r2SCAN on HSE06 geometries gives Os on Ti's site in rutile TiO2 in P42/mnm (charge +1, spin 3/2, about D2h symmetry) a net spin on all the O atoms of 0.93 electrons, a net spin on all the Os atoms of 1.89 electrons and a net spin on all the Ti atoms of 0.18 electrons.
DD-PBE0 on HSE06 geometries predicts that substitutional ruthenium on the zirconium site (Ru_Zr) in baddeleyite (zirconium dioxide) (charge state +1, total spin 3/2, approximate point group C1) has a net spin on all the O atoms of 0.84 electrons, a net spin on all the Ru atoms of 2.12 electrons and a net spin on all the Zr atoms of 0.04 electrons.